Simulation summary

orthorhombic Ba3P4 (100) on top of cubic ZnSe2 (100) by r2SCAN+rVV10 -> work of separation W_sep 0.71 J m-2, interfacial dipole shift -1.95 eV
Bi2SnIn2 (C2/m, #12) by r2SCAN+rVV10 -> position of the lowest plasmon resonance 12.04 eV, hyperbolic bandwidth 0.00 eV
Mg6GeO8 (Fm-3m), Sb on Ge's site by r2SCAN with HSE06 band edges -> number of unpaired spins in charge state -1 0.00
fergusonite LaNbO4 (C2/c), La vacancy by r2SCAN with HSE06 band edges -> transition level ε(3+/2+) measured from the VBM 0.80 eV, transition level ε(3+/2+) measured down from the CBM 4.56 eV
Sr/InAlAs2 (110) Schottky junction by r2SCAN with HSE06 band edges (remark: this method failed a lab check: a barrier's change between two contacts on one III–V crystal; this method failed a lab check: a barrier's change between two nitrides or other such compounds on Si or Ge) -> Schottky barrier to the conduction band 0.18 eV, Schottky barrier to the valence band 1.18 eV
CuK3F7 (P4/mbm, #127) by r2SCAN -> spin polarization at the Fermi level -44 %
NaLi4Ag3F12 (Im-3) by r2SCAN -> spin-wave exchange stiffness D 15 meV Å², A_exch 0.05 pJ/m
AuLa2Ca (Cmcm, #63) by r2SCAN -> principal component of the electric field gradient at the gold site -13.6 ×10²¹ V/m², gold electric field gradient (EFG) asymmetry parameter 0.58, magnitude of e²qQ/h at the Au site 180 MHz, highest zero-field quadrupole resonance frequency of the Au nuclei 94.7 MHz
PtAs2 (Pa-3), on the r2SCAN structure by G0W0 from r2SCAN, plus r2SCAN's shift by spin-orbit coupling -> calculated band gap 0.49 eV; vs measured: band gap = 0.8 eV (polycrystal, thermal gap, approximate, sintered sample, from 700-1000 K data, resistivity vs temperature)
AlCoMnV (P4mm, #99) by r2SCAN + spin-orbit coupling -> magnetic anisotropy energy density -0.019 MJ/m³, MCA energy -0.0027 meV per magnetic atom
MoTi/SiO2 by r2SCAN (remark: a learned potential made the glass; the effective work function missed its lab check) -> work of separation W_sep without relaxation 2.571 J m-2
PtCoCaGe2 (I-4m2, #119) by r2SCAN + spin-orbit coupling -> magnetic anisotropy energy density 0.66 MJ/m³, MCA energy 0.37 meV per magnetic atom